DFT results

Q: What does r²SCAN+rVV10 give for Ti2Te3S3 in Pm, No. 6?
A: The atomic volume is 23.2 Å^3/atom.

Task: estimate the r²SCAN+U result for V2Tb2O7 in Fd-3m, No. 227.
Answer: density ρ 7.00 g/cc and energy above the convex hull of competing phases 52 meV/atom

Task: estimate the G₀W₀@r²SCAN (with r²SCAN's spin-orbit coupling added) result for K2Pb2Ti2O7 in P-3.
Answer: theoretical spin-orbit-corrected G0W0 minimum direct gap 5.15 eV and theoretical G0W0+SOC direct–fundamental gap difference 0.39 eV

Q: What does DD-r²SCANH with spin-orbit coupling give for ZnCdTeSe in R3m, No. 160?
A: The bandgap difference (lowest direct − fundamental, DD-r2SCANH) is 0.00 eV.

Task: estimate the r²SCAN+U result for a (01-15) slab of copper(III) oxide in R-3c, No. 167.
Answer: surface energy 1.14 J/m²

Task: estimate the r²SCAN result for hexagonal antiperovskite Ba3SbN in P63/mmc.
Answer: electric field gradient V_zz at the N site -0.69 10²¹ V/m², N quadrupolar asymmetry parameter η_Q 0.00 and ¹⁴N nuclear quadrupole coupling constant 0.341 MHz

Task: estimate the PBEsol result for AgZn2InTe4 in I-42m (temperature: 300).
Answer: maximum directional κ_lat at T = 300 K from the phonon BTE with PBEsol force constants 4.48 W m-1 K-1, average lattice thermal conductivity of the isotopically pure crystal at 300 K (BTE, PBEsol) 4.42 W m-1 K-1, proportion of heat-carrying phonon scattering caused by 4-phonon interactions at 300 K (Peierls-Boltzmann equation, DFT-PBEsol) 21.9 %, MFP above which phonons contribute half of κ_L at 300 K from the Boltzmann transport equation with PBEsol 134.4 nm, phonon thermal conductivity in the a direction at 300 K from the BTE with PBEsol force constants 4.48 W m-1 K-1 and κ_ph,b (300 K, PBEsol BTE) 4.48 W m-1 K-1

Q: What does r²SCAN give for scandia in R-3c, No. 167?
A: The density ρ is 3.92 g/cc, the energy above the convex hull of competing phases is 37 meV/atom and the E_coh is 7.14 eV atom⁻¹.
Experiment gives Sc2O3 (Ia-3) a cohesive energy of 7.07 eV per atom (heats of formation). Experiment gives Sc2O3 (body-centred cubic, Ia-3) a density of 3.864 g/cm³.

Q: What does Boltzmann equation in r²SCAN+rVV10 give for CsSb2S4 in P-1, No. 2?
A: The off-diagonal share of the lattice thermal conductivity at 300 K from r2SCAN Boltzmann transport is 17.39 %, the ratio of κ_L in the most conductive direction to that in the least conductive at 300 K (Boltzmann transport, r²SCAN) is 2.49, the minimum over directions of the lattice thermal conductivity κ_l at 300 K from r2SCAN Boltzmann transport is 0.56 W m-1 K-1, the mean relative spectral width of the phonon modes at 300 K from Boltzmann transport theory at the r²SCAN level is 4.23 % and the average lattice thermal conductivity at 300 K from the Boltzmann transport equation with r2SCAN is 0.98 W m-1 K-1.

Q: What does r²SCAN give for hexagonal Li2O2 in P63/mmc?
A: The ΔH_f is -1.53 eV atom⁻¹.
When Li2O2 (P63/mmc) is measured, the formation enthalpy is -634.3 kJ/mol (298.15 K).

Task: estimate the Boltzmann equation in the hybrid HSE06 result for Nd2O4 in C2/m, No. 12.
Answer: relative coherence contribution to the lattice thermal conductivity at 300 K (BTE, HSE06) 1.69 %, anisotropy factor κ_lat(max)/κ_lat(min) at T = 300 K from the BTE with the HSE06 hybrid functional 1.41, phonon thermal conductivity κ_ph in the direction where it is lowest, from the Boltzmann equation with HSE06 at 300 K 7.87 W m-1 K-1, mean phonon Γ/ω (HSE06, 300 K) 1.7 % and orientation-averaged phonon thermal conductivity at 300 K calculated with the HSE06 hybrid functional 10.02 W m-1 K-1

Q: What does r²SCAN give for InRhPr in P-62m, No. 189?
A: The atomic volume is 22.7 Å^3/atom.